DFT results

Task: estimate the rev-vdW-DF2 result for O-covered Ru(0001) surface (atomic O adlayer) (1.02 nm² surface supercell).
Answer: surface work function at 1.0 adsorbates/nm² 5.34 eV, layer-averaged Bader charge of the adsorbates at a surface density of 1.0 nm⁻² -0.87 e, surface work function at 3.9 adsorbates/nm² 5.46 eV, layer-averaged Bader charge of the adsorbates at a surface density of 3.9 nm⁻² -0.88 e, surface work function at 5.9 adsorbates/nm² 5.80 eV and layer-averaged Bader charge of the adsorbates at a surface density of 5.9 nm⁻² -0.83 e

Task: estimate the RPBE//r²SCAN+rVV10 result for the clean TiN(100) surface after uptake of 16.8 Cl atoms/nm² (surface unit cell of 0.71 nm²) (remark: a rebuilt layer, which a real surface needn't reach; the slab may be too thin).
Answer: vacuum level relative to the Fermi level 6.01 eV and ΔWF vs. unmodified surface 3.37 eV

Q: What does RPBE//r²SCAN+rVV10 give for initially bare Al(100), after adsorbing 25.1 F per nm² (1.27 nm² cell) (remark: a rebuilt layer, which a real surface needn't reach; r2SCAN+rVV10 missed its lab check on level shifts)?
A: The vacuum level relative to the Fermi level is 4.43 eV and the ΔWF vs. unmodified surface is 0.19 eV.

Task: estimate the r2SCAN meta-GGA result for a suspended (100)-oriented film, 0.19 nm in thickness, of Mo3Al (Pm-3n) (1 atomic layer, both faces Al/Mo-terminated) (remark: this method missed its lab check on elements' work functions; magnetic here, unlike the bulk, perhaps spuriously).
Answer: workfunction ϕ 4.09 eV

Q: What does rev-vdW-DF2 give for AlCl* on Al/Ir-terminated IrAl(110) (1.02 nm² surface supercell)?
A: The surface work function at 4.9 adsorbates/nm² is 5.48 eV, the layer-averaged Bader charge of the adsorbates at a surface density of 4.9 nm⁻² is 1.10 e, the surface work function at 5.9 adsorbates/nm² is 5.34 eV, the layer-averaged Bader charge of the adsorbates at a surface density of 5.9 nm⁻² is 1.13 e, the surface work function at 6.8 adsorbates/nm² is 4.73 eV and the layer-averaged Bader charge of the adsorbates at a surface density of 6.8 nm⁻² is 1.14 e.

Task: estimate the r2SCAN meta-GGA result for a free-standing 1.69 nm diameter [100] nanowire of Mo (Im-3m) (45 atoms per repeat) (remark: this method missed its lab check on elements' work functions).
Answer: workfunction ϕ 4.06 eV

Task: estimate the PBEsol on rescaled r²SCAN geometries result for a free-standing 0.62 nm thick (111) film of Cu (Fm-3m) (3 atomic layers, with 9 O atoms/nm² adsorbed in an ordered layer on the top face) (remark: this method missed its lab check on elements' work functions).
Answer: WF (avg. of top and bottom faces) 5.83 eV

Task: estimate the rev-vdW-DF2 result for an adlayer of atomic Si on Al-terminated θ-CuAl2(001) (1.46 nm² cell).
Answer: surface work function at 0.7 adsorbates/nm² 4.21 eV, layer-averaged Bader charge of the adsorbates at a surface density of 0.7 nm⁻² -1.31 e, surface work function at 2.7 adsorbates/nm² 4.58 eV, layer-averaged Bader charge of the adsorbates at a surface density of 2.7 nm⁻² -1.23 e, surface work function at 5.5 adsorbates/nm² 4.85 eV and layer-averaged Bader charge of the adsorbates at a surface density of 5.5 nm⁻² -1.16 e

Q: What does rev-vdW-DF2 give for an adlayer of N(CH3)3 on Al-terminated γ-TiAl(110) (1.37 nm² cell)?
A: The surface work function at 0.7 adsorbates/nm² is 3.48 eV, the layer-averaged Bader charge of the adsorbates at a surface density of 0.7 nm⁻² is -0.12 e, the surface work function at 1.5 adsorbates/nm² is 2.90 eV, the layer-averaged Bader charge of the adsorbates at a surface density of 1.5 nm⁻² is -0.13 e, the surface work function at 2.2 adsorbates/nm² is 2.52 eV and the layer-averaged Bader charge of the adsorbates at a surface density of 2.2 nm⁻² is -0.15 e.

Task: estimate the PBEsol on rescaled r²SCAN geometries result for a free-standing 0.73 nm thick (100) film of PtAl (P213) (6 atomic layers, both faces Al/Pt-terminated and cut 0.92 Å above the next Al/Pt layer) (remark: this method missed its lab check on elements' work functions).
Answer: workfunction ϕ 4.62 eV

Q: What does RPBE on rescaled r²SCAN geometries give for a suspended (100)-oriented film, 0.66 nm in thickness, of CoSi (P213) (12 atomic layers thick, Co/Si termination on both sides, each cut 0.87 Å above the adjacent Co/Si layer, ordered O adsorption on the top side at a coverage of 5.2 atoms/nm²) (remark: this method missed its lab check on elements' work functions)?
A: The WF (avg. of top and bottom faces) is 4.78 eV.

Q: What does r2SCAN meta-GGA give for a suspended (100)-oriented film, 0.45 nm in thickness, of NiSi2 (Fm-3m) (3-atomic-layer slab with two Si-terminated surfaces) (remark: this method missed its lab check on elements' work functions)?
A: The workfunction ϕ is 4.77 eV.

Q: What does r2SCAN meta-GGA give for a free-standing 1.12 nm thick (110) film of W (Im-3m) (5 atomic layers) (remark: this method missed its lab check on elements' work functions)?
A: The workfunction ϕ is 4.82 eV.

Task: estimate the RPBE on rescaled r²SCAN geometries result for a suspended (111)-oriented film, 1.23 nm in thickness, of CoSi2 (Fm-3m) (12 atomic planes, both surfaces ending in Si 0.77 Å above the adjacent Co plane as cut, ordered H overlayer adsorbed on the upper surface at a coverage of 8.2 atoms nm⁻²) (remark: this method missed its lab check on elements' work functions).
Answer: WF (avg. of top and bottom faces) 4.56 eV

Q: What does r²SCAN+rVV10 give for Cl-covered Ir(111) at a coverage of 15.7 Cl atoms/nm², starting from the clean surface (surface unit cell of 0.76 nm²) (remark: a rebuilt layer, which a real surface needn't reach; this method missed its lab check on level shifts)?
A: The vacuum level relative to the Fermi level is 7.30 eV and the ΔWF vs. unmodified surface is 1.65 eV.

Task: estimate the rev-vdW-DF2 result for C adlayer on the mixed Al/Ru-terminated RuAl(110) surface (1.01 nm² surface supercell).
Answer: surface work function at 5.9 adsorbates/nm² 5.54 eV, layer-averaged Bader charge of the adsorbates at a surface density of 5.9 nm⁻² -0.94 e, surface work function at 7.9 adsorbates/nm² 5.74 eV, layer-averaged Bader charge of the adsorbates at a surface density of 7.9 nm⁻² -0.99 e, surface work function at 8.9 adsorbates/nm² 5.64 eV and layer-averaged Bader charge of the adsorbates at a surface density of 8.9 nm⁻² -1.02 e

Task: estimate the r²SCAN+rVV10 result for one Cu atom on free-standing graphene with a Stone-Wales defect (where it lands, in a periodic sheet of 72 atoms).
Answer: work function of the face carrying the atom 4.29 eV

Task: estimate the rev-vdW-DF2 result for the PF3-covered Mo/N-terminated β-Mo2N(001) surface (1.08 nm² surface supercell) (remark: at best metastable in rev-vdW-DF2).
Answer: surface work function at 0.9 adsorbates/nm² 4.45 eV, layer-averaged Bader charge of the adsorbates at a surface density of 0.9 nm⁻² -0.24 e, surface work function at 3.7 adsorbates/nm² 4.84 eV, layer-averaged Bader charge of the adsorbates at a surface density of 3.7 nm⁻² -0.24 e, surface work function at 4.6 adsorbates/nm² 4.91 eV and layer-averaged Bader charge of the adsorbates at a surface density of 4.6 nm⁻² -0.23 e

Task: estimate the rev-vdW-DF2 result for AlCl* on Al/Co-terminated CoAl(110) (0.91 nm² surface supercell) (remark: lies above a mixture of thinner and denser layers in rev-vdW-DF2).
Answer: surface work function at 5.5 adsorbates/nm² 4.91 eV and layer-averaged Bader charge of the adsorbates at a surface density of 5.5 nm⁻² 0.78 e

Task: estimate the r2SCAN meta-GGA result for a freestanding nanowire (growth direction [110], diameter 1.26 nm) of MoSi2 (I4/mmm) (modeled as a periodic Mo14Si28 cell of 42 atoms) (remark: this method missed its lab check on elements' work functions; magnetic here, unlike the bulk, perhaps spuriously).
Answer: workfunction ϕ 4.35 eV

Task: estimate the r²SCAN+rVV10 result for pseudomorphic Os/W(100) (3-ML overlayer) (remark: the slab's magnetism may be an artefact).
Answer: vacuum level relative to the Fermi level 4.47 eV, d_min(first layer–W_sub) 2.66 angstrom, atoms-in-molecules (AIM) charge per atom of the first layer -0.55 e, magnitude of the Hirshfeld spin population N↑ − N↓ per atom in the top layer 0.19 μ_B and top-layer ε_d relative to E_F -1.95 eV

Task: estimate the rev-vdW-DF2//r²SCAN+rVV10 result for S-covered Ni(111) at a coverage of 19.2 S atoms/nm², starting from the clean surface (surface unit cell of 0.62 nm²) (remark: a rebuilt layer, which a real surface needn't reach; its electronic state is in doubt; r2SCAN+rVV10 missed its lab check on level shifts).
Answer: vacuum level relative to the Fermi level 5.52 eV and ΔWF vs. unmodified surface 0.17 eV

Task: estimate the r²SCAN+rVV10 result for initially bare Ag(111), after adsorbing 3.5 Cl per nm² (0.86 nm² cell) (remark: this method missed its lab check on level shifts).
Answer: vacuum level relative to the Fermi level 5.52 eV and ΔWF vs. unmodified surface 1.02 eV

Q: What does rev-vdW-DF2 give for an adlayer of Cp on Si-terminated C49-TiSi2(021) (axes a < c < b) (1.36 nm² surface supercell) (remark: the surface itself rearranges)?
A: The surface work function at 3.7 adsorbates/nm² is 4.09 eV and the layer-averaged Bader charge of the adsorbates at a surface density of 3.7 nm⁻² is -0.81 e.

Task: estimate the rev-vdW-DF2 result for a homoepitaxial Pt adatom layer on Pt(111) (1.29 nm² surface supercell).
Answer: surface work function at 0.8 adsorbates/nm² 5.64 eV, layer-averaged Bader charge of the adsorbates at a surface density of 0.8 nm⁻² -0.04 e, surface work function at 14.8 adsorbates/nm² 5.93 eV, layer-averaged Bader charge of the adsorbates at a surface density of 14.8 nm⁻² -0.05 e, surface work function at 16.3 adsorbates/nm² 5.76 eV and layer-averaged Bader charge of the adsorbates at a surface density of 16.3 nm⁻² -0.04 e

Task: estimate the rev-vdW-DF2 result for surface-bound CN on the Ni-terminated (100) plane of delta-phase Ni2Si (unit-cell axes b < a < c) (1.05 nm² surface supercell) (remark: the surface itself rearranges; at best metastable in rev-vdW-DF2).
Answer: surface work function at 9.6 adsorbates/nm² 7.93 eV and layer-averaged Bader charge of the adsorbates at a surface density of 9.6 nm⁻² -0.68 e

Q: What does rev-vdW-DF2 give for SiF* on Ni/Si-terminated NiSi(111) (1.16 nm² surface supercell)?
A: The surface work function at 0.9 adsorbates/nm² is 5.15 eV, the layer-averaged Bader charge of the adsorbates at a surface density of 0.9 nm⁻² is -0.03 e, the surface work function at 3.5 adsorbates/nm² is 5.70 eV, the layer-averaged Bader charge of the adsorbates at a surface density of 3.5 nm⁻² is 0.01 e, the surface work function at 6.9 adsorbates/nm² is 6.20 eV and the layer-averaged Bader charge of the adsorbates at a surface density of 6.9 nm⁻² is 0.06 e.

Task: estimate the PBEsol on rescaled r²SCAN geometries result for a freestanding nanowire (growth direction [100], diameter 0.91 nm) of NiAl (Pm-3m) (modeled as a periodic Al8Ni8 cell of 16 atoms) (remark: this method missed its lab check on elements' work functions).
Answer: workfunction ϕ 4.53 eV

Q: What does PBEsol on rescaled r²SCAN geometries give for a freestanding nanowire (growth direction [110], diameter 0.98 nm) of RhAl (Pm-3m) (modeled as a periodic Al12Rh12 cell of 24 atoms) (remark: this method missed its lab check on elements' work functions)?
A: The workfunction ϕ is 4.49 eV.

Task: estimate the r2SCAN meta-GGA result for a free-standing 1.86 nm thick (100) film of Au (Fm-3m) (9 atomic layers) (remark: this method missed its lab check on elements' work functions).
Answer: workfunction ϕ 5.11 eV

Task: estimate the r²SCAN+rVV10 result for pseudomorphic Co/Pd(100) (3-ML overlayer) (remark: the slab's magnetism may be an artefact).
Answer: vacuum level relative to the Fermi level 4.06 eV, d_min(first layer–Pd_sub) 2.59 angstrom, atoms-in-molecules (AIM) charge per atom of the first layer 0.21 e, magnitude of the Hirshfeld spin population N↑ − N↓ per atom in the top layer 2.00 μ_B and top-layer ε_d relative to E_F -1.79 eV

Task: estimate the r²SCAN+rVV10 result for one Hf atom on free-standing graphene with a divacancy (where it lands, in a periodic sheet of 70 atoms).
Answer: work function of the face carrying the atom 3.65 eV